DFT results

Calculations on polar orthorhombic ZrO2 (space group 29) with cation-site Sc at 6.25% and compensating O vacancies on 1.56% of the O sublattice (biaxially strained (-2%) (111) film, single Zr30Sc2O63 SQS, coherent polarization reversal by exchange of the polar and nonpolar spacer layers) with r2SCAN+rVV10 (remark: not checked against measurements) yield a ferroelectric switching barrier of 37.7 meV per formula unit, an E_reversed − E_initial (dopants fixed in place) of 17.4 meV per formula unit, a P_sp (half the switching charge along c) of 54.6 μC cm⁻² and an out-of-plane spontaneous polarisation of 32.5 μC cm⁻².
With PBEsol, we obtain for wurtzite-structure Ga0.75Sc0.25N with 4.17% of its cation sites occupied by Lu (stress-free, single Ga34Sc12Lu2N48 special quasirandom structure, collective polarization reversal through the hexagonal-BN-like intermediate) (remark: not checked against measurements) a ferroelectric switching barrier of 219.9 meV per formula unit, an E_reversed − E_initial (dopants fixed in place) of 3.1 meV per formula unit and a P_sp (half the switching charge along c) of 118.4 μC cm⁻².
Calculations on wurtzite-structure Al0.75Sc0.25N with 8.33% of its cation sites occupied by B ((0001) film, equibiaxial strain 0%, one SQS realization (Al32Sc12B4N48), lowest unconstrained path found for polarization switching in 48 f.u.) with HSE06 on r2SCAN+rVV10 geometries (remark: not checked against measurements) yield a ferroelectric switching barrier of 54.0 meV per formula unit.
Calculations on wurtzite AlN with Zn on 8.33% of the cation sites and Si on 8.33% of the cation sites ((0001) film at -2% biaxial strain, one quasi-random Al40Zn4Si4N48 cell, lowest unconstrained path found for polarization reversal in 48 formula units) with r2SCAN+rVV10 (remark: not checked against measurements) yield a ferroelectric switching barrier of 95.1 meV per formula unit.